DFT results

WReS3Se (space group P3m1)
functional: optB88-vdW
computed E<sub>g</sub>: 0.00 eV